1. an O vacancy with added N near the interface of amorphous ZrO2 on amorphous Al2O3, 0.1 Å into the amorphous Al2O3 from interface 1: r²SCAN (remark: one site in one model; a metastable level in HSE06; the same calculation in HSE06 missed its lab check) ε(+1/0) − E_VBM, a-ZrO2 1.93 eV
2. missing O atom near the interface of amorphous ZrO2 with amorphous SiO2, within a-ZrO2, 1.3 Å beyond interface 2, first shell of 3 Zr: HSE (remark: one site in one model; a metastable level; this method missed its lab check) ε(+1/0) − E_VBM, a-ZrO2 3.80 eV, (+1/0) charge transition level below the CBM of amorphous ZrO2 1.26 eV, ε(+1/0) − E_VBM, a-SiO2 4.29 eV, (+1/0) charge transition level below the CBM of amorphous SiO2 3.19 eV